Computed values

r2SCAN predicts that the Cu interstitial (Cu_{i}) in Mg6Ti9N16 (R-3m, rhombohedral) has an effective volume of one added copper atom of 0.4 Å3 and a Cu-induced change in net cell magnetic moment (one atom added) of 0.00 μ_B.